{"formula": "a-Si₃N₄ with an areal density of 4.3 per nm² for NH₂ and 4.3 per nm² for NH", "case": "Mo(CO)6 adsorbed on a full inhibitor layer of acetylacetone (enol) (bound by Hacac + NH2* → C5H7O2* + NH3; 3.4 per nm²), cell footprint 1.16 nm², gas pressure set to 10 Pa", "xc": "transition-state theory on HSE06-D3(BJ)//r2SCAN+rVV10", "remark": "not checked against measurements; one patch of a glass that a learned potential made; the slab has a lower form; with estimated vibrations", "log10(equilibrium coverage) of the molecularly adsorbed species at 250 °C, as a fraction of sites and with reactions neglected": -8.5}
{"formula": "InSb", "sg": "F4̄3m", "case": "Ga_In at the ISF on the (111) plane, charge state 0", "xc": "r2SCAN (VASP)", "Bader charge of Ga at the site nearest the fault plane [e]": 0.4, "distance from Ga on the site closest to the fault plane to its nearest Sb neighbor [Å]": 2.697, "distance of the Ga atom from its nominal position when occupying the site nearest the fault plane [Å]": 0.01, "Bader charge of Ga far from the fault [e]": 0.4, "smallest gallium–antimony separation well away from the fault [Å]": 2.698, "distance of the Ga atom from its ideal site in the bulk-like region far from the fault [Å]": 0.00}
{"formula": "gas-phase dissociative electron attachment e⁻ + TiF2(NMe2) → TiF(NMe2) + F⁻", "xc": "CCSD(T)//ωB97X-D3(BJ)", "remark": "not checked against measurements", "thermodynamic threshold energy at 0 K [eV]": 3.36}
{"formula": "NaSnS₂", "sg": "R3̄m", "case": "cell and coordinates from the r²SCAN meta-GGA", "xc": "HSE", "remark": "the lattice has imaginary phonons at 295 K in one or more functionals", "mean Fermi velocity v_F [×10⁵ m/s]": 4.41}
{"formula": "TiN(100) (bare) versus OH-terminated a-SiO₂ at 4.1 per nm²", "case": "initial uptake of (2,4-dimethylpentadienyl)(ethylcyclopentadienyl)ruthenium after the inhibitor acetylacetone (enol) (100 Pa; a full layer wherever it stays), under 10 Pa of precursor", "xc": "transition-state theory on rev-vdW-DF2//r2SCAN+rVV10 (no better than guessing on published processes)", "remark": "this method missed its lab check on sticking probabilities; first steps on ideal surfaces, not a film's selectivity; one patch of a glass that a learned potential made; the slab has a lower form; this approach missed its lab check on selectivity; uptake on SiO2 is rough; uptake on TiN(100) is rough", "log10(rate on TiN(100) / rate on SiO₂) at 250 °C": -47.6, "log10(rate on TiN(100) / rate on SiO₂) at 350 °C": -41.0}
{"formula": "near-interface V_O, SiO₂ on the polar faces of GaN", "case": "0.7 Å from the Ga-face GaN (0001) interface (interface 1) into the amorphous SiO₂, bonded to 2 Ga + 1 Si", "xc": "TASK", "remark": "one site in one model; the same calculation in HSE06 missed its lab check", "effective correlation energy U_eff at charge state +1 [eV]": -0.54, "effective correlation energy U_eff at charge state 0 [eV]": 1.74}
{"formula": "surface reaction WOCl₄* + SiCl₃* ⟶ WOCl₃* + SiCl₄* on the Si-terminated tetragonal WSi₂(112) slab", "xc": "optB88-vdW//rev-vdW-DF2", "remark": "this method puts whole depositions too far uphill; the surface itself rearranges", "reaction energy for separately adsorbed reactants and products [eV]": 0.43}
{"formula": "RuAl", "sg": "Pm3̄m", "case": "step (edge ∥ [011]) on the (100) surface (Al termination), unreconstructed, one layer high, from the vicinal (5 -1 1) surface with terraces 10.5 Å wide, second lowest-energy edge termination in PBEsol at midway chemical potentials, whose least coordinated atom is Al with 4 neighbours, with 1 more Al atom per period than the crystal and its terraces would have", "xc": "GGA-PBEsol", "remark": "the same calculation in r2SCAN+rVV10 missed its lab check", "step energy per repeat unit at the midpoint of the pure-element chemical potential limits [meV]": 1887, "formation energy per unit length of step edge (chemical potentials centered between the pure-element bounds) [meV/Å]": 448.1, "step energy per repeat unit under Ru-rich conditions (Δμ_Ru = 0 relative to elemental Ru) [meV]": 2501, "step energy per repeat unit under Al-rich conditions (Δμ_Al = 0 relative to elemental Al) [meV]": 1273}
{"formula": "gaseous GeCl4(NHMe2)⁻", "case": "doublet, anion of: tetrachloro(dimethylamine)germanium", "xc": "ωB97X-D3(BJ)", "zero-point vibrational energy [eV]": 2.710}
{"formula": "the reaction PF2* → PF* + F* on Mo(110)", "xc": "r2SCAN+rVV10//rev-vdW-DF2", "remark": "the same calculation in rev-vdW-DF2 missed its lab check", "transition-state energy relative to the adsorbed reactant [eV]": 0.05}
{"formula": "hydroxylated monoclinic HfO₂(1̄11) surface (2.3 terminal OH/nm², 2.3 bridging OH/nm²)", "case": "surface O atom (bonded to 3 Hf; 1.7 Å below the surface's top heavy atom; one of 3 alike)", "xc": "r2SCAN on r2SCAN+rVV10 geometries", "initial-state Bader charge of O (no core hole) [e]": -1.31, "final-state partial charge on O from Bader analysis, including the charge of the core hole [e]": -0.79}
{"formula": "the aqueous cleavage of the Si-N bond of Si(NH2)3-NHCH3 (a cluster model of SiCN) by water", "case": "3 further explicit waters, in pure water, associative path", "xc": "PBE0-D3(BJ)/SMD//B3LYP-D4", "remark": "this method missed its lab check; the change with temperature is unreliable; ωB97M-V's Si-N barriers are far below those from measured etch rates", "decadic logarithm of the Eyring–Polanyi rate per bond in s⁻¹ at 80 °C in neat water": 2.6, "decadic logarithm of the Eyring–Polanyi rate per bond in s⁻¹ at 160 °C in neat water": 3.0}
{"formula": "F-doped silicon oxide (SiOF) with 7 at.% F (amorphous Si₃₆F₈O₆₈ model)", "case": "one HF molecule, closest guest–host pair H···O at 1.56 Å, in one cell's bottleneck, bounded by a ring of 6 Si plus 6 O and centred 2.26 Å from the nearest atom of the glass without the guest", "xc": "rev-vdW-DF2 on r2SCAN+rVV10 geometries", "remark": "not checked against measurements; the glass is a bond-switching model", "energy barrier for permeation from the gas phase to the highest saddle point on the most favourable path through the glass [eV]": 0.19, "diffusion barrier (highest point on the lowest-barrier path through the glass, relative to the lowest-energy site) [eV]": 0.63}
{"formula": "Rh", "sg": "Fm3̄m", "case": "isolated 2.28 nm thick (100) slab, conduction along [001] at 300 K, 12 atomic planes thick", "xc": "PBEsol + non-self-consistent spin-orbit coupling on rescaled r2SCAN geometries", "remark": "not checked against measurements", "Sharvin conductance per unit width [G₀/nm]": 52.4, "area-specific ballistic conductance G_bal/A [×10¹⁵ S/m²]": 1.79, "conductance per unit cross section relative to bulk in the ballistic limit": 0.764, "CRTA conductivity divided by the bulk value at identical τ": 0.570}
{"formula": "monoclinic ZrO₂(1̄11) hydroxylated to 4.5 bridged OH groups/nm²", "case": "N atom (bonded to 2 C and Si, and to Zr of the surface) of intact adsorbed SiMe3(NMe2), surface concentration Γ = 0.75 nm⁻²", "xc": "PBEsol ΔSCF on r2SCAN+rVV10 geometries", "remark": "its lab check passed, but had no case like this; a bond of the surface opens", "E_B(N 1s) (adsorbate-free surface E_vac = 0, calibrated to one experimental line) [eV]": 403.67}
{"formula": "vitreous SiO₂", "case": "one CO2 molecule", "xc": "transition-state theory on PBE0-D3(BJ) on r2SCAN+rVV10 geometries", "remark": "not checked against measurements; a learned potential made the glass; may hold only below about 10^4 Pa; uncertain by an order of magnitude or more; a real film may be far more permeable", "log₁₀[P/(mol m⁻¹ s⁻¹ Pa⁻¹)] for the dilute gas at 25 °C, 5-cell median": -29.4}
{"formula": "gallium–rhenium neutral-atom pair in isolation", "case": "lowest-energy state found, classical scattering from the repulsive branch, Re incident on Ga at rest, as a function of laboratory energy", "xc": "scalar-relativistic r2SCAN", "remark": "not checked against measurements", "−(1/N)(dE/dx)_n at E = 367 eV [eV Å²]": 658, "−(1/N)(dE/dx)_n at E = 1101 eV [eV Å²]": 1260, "−(1/N)(dE/dx)_n at E = 3671 eV [eV Å²]": 2400, "−(1/N)(dE/dx)_n at E = 11012 eV [eV Å²]": 4060}
{"formula": "2×1-reconstructed Si(001), otherwise H-terminated", "case": "reaction Si2H6(g) → Si2H5* + H* (dissociative adsorption) at the two atoms of one dimer (bare Ge and bare Ge), surface supercell of 2.36 nm²", "xc": "HSE06-D3(BJ)//r2SCAN+rVV10", "remark": "not checked against measurements", "E_ads of the unreacted molecule (negative = bound) [eV]": -0.58, "overall reaction energy, from the separated reactants to the product [eV]": -2.05}
{"formula": "Ge-site-doped SiGe (F-43m) with 8.7×10²⁰ In atoms per cm³ (3.7% of that sublattice)", "case": "chemically ordered alloy, periodic neutral impurities, r2SCAN lattice of the undoped host, spin-orbit coupling neglected", "xc": "TASK on r2SCAN geometries", "remark": "not checked against measurements", "no. of itinerant holes per dopant atom": 1}
{"formula": "an O vacancy near the interface of amorphous SiO2 on amorphous InGaZnO4 (model 2)", "case": "6.6 Å into the amorphous InGaZnO4 from interface 1, at a site bonded to 3 Ga + 1 In", "xc": "HISS", "remark": "one site in one model; a nearby site is lower; a lower state of another sort isn't counted; a lower structure may be missing; the same calculation in HSE06 missed its lab check", "effective correlation energy U_eff at charge state +1 [eV]": -0.72}
{"formula": "amorphous In₂O₃ containing an Cl_i defect", "case": "at a site where it rests at charge -1 as a chloride ion, with Cl bonded to In at 2.67 Å, In at 2.84 Å, In at 2.87 Å, In at 2.88 Å, Fermi level at the conduction band minimum, against ½Cl2", "xc": "DD-PBE0", "remark": "a learned potential made the glass; not checked against measurements; one site in one model", "E_form, charge state -1 [eV]": -0.61}
{"formula": "coincidence interface of Rh(111) with TiN(001)", "case": "16:11 supercell match, relative rotation 4.3°, with the strain (2.4% and -0.8%) applied to TiN", "xc": "r²SCAN", "remark": "this method missed its lab check; an idealized interface", "work of adhesion [J m⁻²]": 2.17}
{"formula": "otherwise H-terminated Si(110)", "case": "reaction SiH3CH3(g) → SiH2CH3* + H* (dissociative adsorption) at two bonded surface atoms (bare Si and bare Si), surface supercell of 1.25 nm²", "xc": "r2SCAN+rVV10", "TS distance between the two Si atoms that become bonded [Å]": 2.88, "R(H-Si) in the transition-state geometry, new bond [Å]": 1.59, "d(Si–H) at the TS (bond cleaved) [Å]": 1.75, "lower limit of the transition-state imaginary frequency [1/cm]": 175}
{"formula": "a-InGaZnO₄ (cooling rate 3 K/ps)", "case": "O atom (bonded to 2 In, 1 Ga and 1 Zn; 3.16 Å from the defect) at interstitial H (charge -1; as H on metal; nearest metals In at 1.9 Å, Zn at 1.9 Å, Zn at 2.5 Å, In at 3.2 Å and In at 3.3 Å)", "xc": "r²SCAN", "remark": "not checked against measurements; a learned potential made the glass; usually not the lowest form at this charge; includes a lasting rearrangement of the glass; without the cell's charged background, about 0.2 eV higher per unit of positive charge; with the core hole its sign may differ", "O 1s BE shift (initial state only) vs. mean O BE of the defect-free film [eV]": 0.21, "change in the atom's initial-state O 1s binding energy on introducing the defect [eV]": -0.01}
{"formula": "amorphous InGaZnO_x (In/Ga/Zn molar ratio 3/1/2)", "case": "O atom (neighbours Zn at 1.95 Å (which has 4 O), Zn at 2.14 Å (4 O), In at 2.16 Å (5 O), In at 2.25 Å (5 O); 2.63 Å from the defect) at an O vacancy (charge 0; the missing O was bonded to 1 In and 3 Zn; nearest metals In at 1.7 Å, Zn at 2.0 Å, Zn at 2.3 Å, Zn at 2.5 Å and Zn at 3.4 Å)", "xc": "r2SCAN ΔSCF", "remark": "not checked against measurements; a learned potential made the glass; it may ionize in a larger cell", "O 1s XPS binding energy shift vs. the mean over O atoms in the defect-free film [eV]": -0.16}
{"formula": "GaAs", "sg": "F4̄3m", "case": "ordered alloy with Be substituting for 1 of 8 Ga atoms, neutral Ga₇BeAs₈ supercell, space group F4̄3m, uniaxial tension along [111], all other stress components relaxed", "xc": "r²SCAN", "volume change at 1% tensile strain [%]": 0.6, "volume change at 2.5% tensile strain [%]": 1.4, "volume change at 5% tensile strain [%]": 2.9, "volume change at 7.5% tensile strain [%]": 4.5, "volume change at 10% tensile strain [%]": 6.4, "volume change at 12.5% tensile strain [%]": 8.4}
{"formula": "calcium–technetium neutral-atom pair in isolation", "case": "most stable electronic state found, E = 0 for the dissociated atoms", "xc": "scalar-relativistic LDA", "remark": "not checked against measurements", "pair interaction energy at an interatomic distance of 0.6 Å [eV]": 860.6, "pair interaction energy at an interatomic distance of 0.7 Å [eV]": 513.5, "pair interaction energy at an interatomic distance of 0.8 Å [eV]": 301.1, "pair interaction energy at an interatomic distance of 0.9 Å [eV]": 178.6, "pair interaction energy at an interatomic distance of 1 Å [eV]": 109.3, "pair interaction energy at an interatomic distance of 1.1 Å [eV]": 67.74}
{"formula": "an isolated pair of neutral Ar and I atoms", "case": "lowest electronic state found, spin-unrestricted", "xc": "scalar-relativistic r2SCAN", "total spin squared ⟨S²⟩ at an interatomic distance of 0.6 Å": 3.76, "total spin squared ⟨S²⟩ at an interatomic distance of 0.7 Å": 3.76, "total spin squared ⟨S²⟩ at an interatomic distance of 0.8 Å": 3.76, "total spin squared ⟨S²⟩ at an interatomic distance of 0.9 Å": 0.75, "total spin squared ⟨S²⟩ at an interatomic distance of 1 Å": 0.75, "total spin squared ⟨S²⟩ at an interatomic distance of 1.1 Å": 0.75}
{"formula": "sapphire (Al₂O₃)", "case": "lead-on-aluminum substitution (PbAl), q = +1, w/o free-carrier scattering, directional avg.", "xc": "HSE06 (partly with r2SCAN force constants) + T-matrix and Boltzmann transport", "remark": "the same calculation in r2SCAN missed its lab check on dopants that give free carriers; the defect's scattering is probably a little low; may not be converged in the phonon mesh", "defect concentration for a 10% reduction in lattice thermal conductivity at 300 K [cm^-3]": 1.3e+19, "defect concentration for a 50% reduction in lattice thermal conductivity at 300 K [cm^-3]": 2.5e+20}
{"formula": "gaseous BH2OH", "case": "10 Pa in a N₂ background of 100 Pa", "xc": "unimolecular rate theory on r2SCAN-D4//PBE0-D3(BJ)", "remark": "the same calculation in ωB97M-V missed its lab check on main-group rates", "log10(k_tot/s⁻¹) for one-step unimolecular decomposition at 100 °C": -18.7, "log10(k_tot/s⁻¹) for one-step unimolecular decomposition at 200 °C": -12.3, "log10(k_tot/s⁻¹) for one-step unimolecular decomposition at 300 °C": -8.2, "log10(k_tot/s⁻¹) for one-step unimolecular decomposition at 400 °C": -5.3, "decomposition temperature at a total one-step unimolecular rate of 0.01 s⁻¹ [°C]": 575}
{"formula": "Aurivillius-phase SrBi₂Ta₂O₉", "sg": "Cmc2₁", "case": "interstitial hydrogen atom (Hᵢ)", "xc": "DD-RSH-CAM", "shortest H–O bond length, q = +1 [Å]": 0.95, "shortest H–Ta bond length, q = -1 [Å]": 1.83}
{"formula": "amorphous In-Ga oxide (In:Ga = 3:1)", "case": "Ga atom (with a share of the trapped electrons; neighbours O at 1.85, 1.93 and 1.94 Å; nearest metal In at 2.71 Å; 1.51 Å from the defect) at an O vacancy (charge 0; the missing O was bonded to 1 In and 2 Ga; nearest metals Ga at 1.5 Å, In at 1.9 Å, Ga at 2.4 Å, Ga at 2.7 Å and Ga at 3.5 Å)", "xc": "HSE06 on r2SCAN geometries", "remark": "such values missed their lab check; a learned potential made the glass", "nuclear quadrupole coupling constant C_Q of ⁷¹Ga [MHz]": 19.1, "η_Q": 0.40}